Computed values

Q: What does HSE06 hybrid DFT give for TaGeSb (P4/nmm)?
A: The bulk modulus B$_{0}$ is 143 GPa.

Q: What does BEEF-vdW give for MgSnO$_{3}$ (P2$_{1}$/m) (-2.4% uniaxial deformation along [010])?
A: The cell volume per atom is 13.5 Å3/atom.

Q: What does HSE06 hybrid DFT give for Sr2BaGa (P4mm)?
A: The cell volume per atom is 44.8 Å3/atom.

Q: What does HSE06 hybrid DFT give for CsKLi$_{2}$Te$_{2}$ (P4mm) (remark: doubtful: it includes the strain energy of another functional's geometry)?
A: The formation energy from the elements is -1.19 eV per atom.

Q: What does GFN1-xTB (tight binding) give for ordered GaAs$_{0.8}$Sb$_{0.2}$ (I$\bar{4}$m2)?
A: The arithmetic mean of the Voigt and Reuss shear moduli is 26.10 GPa, the VRH-averaged elastic modulus E is 67.79 GPa, the C$_{11}$ is 95.08 GPa, the C$_{12}$ is 29.54 GPa, the C$_{13}$ is 43.50 GPa and the C$_{33}$ is 82.01 GPa.

Task: estimate the DFT (PBEsol) result for Ga5P3Se3 (Pmm2).
Answer: electron effective mass m* 0.20 m_e

Task: estimate the r2SCAN meta-GGA result for Ag2BeSiS4 (I-42m).
Answer: electron effective mass m* 0.28 m_e

Task: estimate the PET-OMAD-S (machine-learned potential) result for Si$_{5}$C (P$\bar{6}$m2) (-3% uniaxial deformation along [1$\bar{1}$00]).
Answer: wavenumber of the lowest-lying optical phonon at the Brillouin zone centre (negative if imaginary) 60.37 cm-1

Task: estimate the DFT (PBEsol) result for KSrP (R$\bar{3}$m) (remark: without LO-TO splitting).
Answer: highest phonon wavenumber at q = 0 (without LO–TO splitting) 248 cm-1

Task: estimate the r²SCAN+rVV10 result for MgYScHfO6 (R3).
Answer: electron effective mass m* 1.27 m_e

Q: What does DFT (PBEsol) give for VTa$_{2}$NbC$_{4}$ (Pmmm)?
A: The D(E) averaged from about 0.2 eV below to about 0.2 eV above E$_{F}$ is 0.406 states/eV per atom, the arithmetic mean of the Voigt and Reuss shear moduli is 214.7 GPa, the VRH-averaged elastic modulus E is 529.2 GPa, the VRH Poisson's ratio is 0.232, the longitudinal sound velocity v$_{l}$ (polycrystalline) is 7.496 km/s and the v$_{t}$ (polycrystal) is 4.427 km/s.

Q: What does DFT-LDA give for AlGaPN (I$\bar{4}$m2)?
A: The D(E) averaged from about 0.4 eV below to about 0.4 eV above E$_{F}$ is 0.313 states/eV per atom.

Q: What does PET-OMAD-S (machine-learned potential) give for Li$_{3}$Tl (Fm$\bar{3}$m) (ε$_{biax}$ = +1% in the (111) plane, all other strains zero)?
A: The total energy per atom referenced to zero strain is 0.684 meV/atom and the average in-plane stress (tensile positive) is 0.613 GPa.

Q: What does rev-vdW-DF2 give for ZnP$_{2}$Te (R3m) (remark: doubtful: the gap is so narrow that the bands may be crossed or inverted)?
A: The calculated band gap is 0.11 eV.

Task: estimate the r²SCAN-L result for ZrRhNiGa (F$\bar{4}$3m).
Answer: cell volume per atom 15.1 Å3/atom

Task: estimate the DFT-LDA result for CuHg$_{2}$GaTe$_{3}$S (P1).
Answer: formation energy from the elements -0.26 eV per atom

Q: What does BLYP+D3 give for LuFCl$_{2}$ (C2/c) (under an applied pressure of 8 GPa)?
A: The cell volume per atom is 18.1 Å3/atom.

Q: What does DFT (PBEsol) give for La3Te2S (C2/m)?
A: The D(E) averaged from about 0.4 eV below to about 0.4 eV above E$_{F}$ is 0.646 states/eV per atom.

Q: What does HSEsol give for Co$_{3}$NiRu$_{4}$ (Im$\bar{3}$m) (remark: doubtful)?
A: The cell volume per atom is 12.8 Å3/atom.

Task: estimate the DFT (PBEsol) result for Tl$_{2}$PdHgCl$_{6}$ (C2/m).
Answer: formation energy from the elements -0.78 eV per atom

Q: What does DFT (PBEsol) give for ordered Ga$_{0.5}$Al$_{0.5}$N (R$\bar{3}$m) (under an applied pressure of 1.5 GPa)?
A: The wavenumber of the lowest-lying optical phonon at the Brillouin zone centre (negative if imaginary) is 198.9 cm-1.

Q: What does vdW-DF-cx give for Cu$_{2}$NiSnO$_{4}$ (P2/m)?
A: The largest local spin magnetic moment μ$_{spin}$ is 1.518 μ_B.

Q: What does AM05 give for ZrVW (P4/nmm) (constrained to the TiVW lattice)?
A: The D(E) averaged from about 0.2 eV below to about 0.2 eV above E$_{F}$ is 1.099 states/eV per atom.

Task: estimate the PET-OMAD-S (machine-learned potential) result for HfZrTiN$_{2}$ (R3m).
Answer: formation energy from the elements -1.63 eV per atom